Calculated properties

1. threefold-coordinated N with a dangling bond (bonded to two Si and one Ga) near Si$_{3}$N$_{4}$/Al$_{0.25}$Ga$_{0.75}$N interfaces on polar Al$_{0.25}$Ga$_{0.75}$N faces, 1.4 Å into the amorphous Si3N4 from interface 1, the metal face, (0001), of Al0.25Ga0.75N against Si3N4: HISS (remark: one site in one model; shallow levels aren't counted) stable defect charge at E$_{F}$ − E$_{V}$ = 0, with E$_{V}$ that of Al$_{0.25}$Ga$_{0.75}$N 0.00 e, stable charge state at the CBM of Al$_{0.25}$Ga$_{0.75}$N -1 e